Calculated properties

crystal & space group & system & theory & remark & result \\
\hline
rhombohedral AgGaSSe & R3m, No. 160 & - & r2SCAN+D3(BJ) & - & frequency of the lowest Γ-point optical mode (negative values denote imaginary frequencies) -28.58 cm-1 \\
cubic MgLaAuGa & F$\bar{4}$3m, No. 216 & - & PET-OMat-S (machine-learned potential) & - & longitudinal sound velocity v$_{l}$ (polycrystalline) 3.123 km s⁻¹; shear sound speed (polycrystalline) 1.202 km s⁻¹; Debye temperature from elastic wave velocities 142.6 K \\
GeSi5 & Imm2 & -1.5% uniaxial strain along [010] & DFT (PBEsol) & - & frequency of the lowest Γ-point optical mode (negative values denote imaginary frequencies) 109.9 cm-1 \\
tetragonal TiPtRu$_{2}$ & P4/mmm, No. 123 & on the lattice of TiPtNi2 & DFT (PBEsol) & - & average DOS within approximately ±0.2 eV of the Fermi level 0.896 states/eV per atom; mean Fermi velocity ⟨v$_{F}$⟩ 4.624 10⁵ m/s; Drude plasma energy ħω_p averaged over directions 7.219 eV; Drude ħω_p (ab-plane component) 7.378 eV; c-axis Drude plasma frequency 6.890 eV; direction-averaged resistivity scaling figure of merit (ρ$_{0λ}$) 5.315 10⁻¹⁶ Ω m² \\
cubic Co$_{3}$NiMn$_{4}$ & Im$\bar{3}$m, No. 229 & - & HSE06 hybrid DFT & - & E$_{form}$ -0.12 eV per atom \\
hexagonal ZnMoN$_{2}$ & P6$_{3}$/mmc, No. 194 & - & DFT-LDA & doubtful: the gap is so narrow that the bands may be inverted & direction-averaged hole mass m$_{h}$ (harmonic mean) 0.798 m0 \\
Y3GeC & Pm-3m & - & HSE06 hybrid DFT & - & average DOS within approximately ±0.4 eV of the Fermi level 0.372 states/eV per atom; Γ-point frequency of the computational cell's topmost phonon branch 522.2 cm-1 \\
hexagonal Ba$_{2}$Ag$_{6}$AlGa$_{3}$ & P$\bar{6}$m2, No. 187 & - & HSE06 hybrid DFT & - & calculated E$_{g}$ 0.00 eV \\
hexagonal NaAuF$_{2}$ & P6$_{3}$/mmc, No. 194 & - & PBEsol+D3(BJ) & - & reflectance at 589 nm 25.46 %; RI at 589 nm 2.849; imaginary part of the refractive index at 589 nm 0.689; RI at 193 nm 1.383; imaginary part of the refractive index at 193 nm 0.797 \\
trigonal Ti$_{2}$N & P$\bar{3}$m1, No. 164 & on the lattice of Hf2N & r2SCAN meta-GGA & doubtful: a control may not isolate what it is meant to, or may not be quite as described & (ρλ)_c 12.93 10⁻¹⁶ Ω m² \\
monoclinic AlPt$_{2}$Si$_{2}$ & C2/m, No. 12 & - & HSE12 & without LO-TO splitting & highest-frequency Γ mode without LO–TO splitting 482 cm-1 \\
LaHfAs2 & R-3m & - & rev-vdW-DF2 & - & E$_{form}$ -1.33 eV per atom \\